Hf3NiIr2ZnAl2 in Amm2 was studied in r2SCAN meta-GGA, where its G equals 61.5 GPa, its Young's modulus of elasticity equals 165 GPa, its negative ratio of transverse to axial strain equals 0.34, its mass density equals 12.4 g/cm³, its bulk modulus B equals 169 GPa and its universal anisotropy index A^U equals 3.3.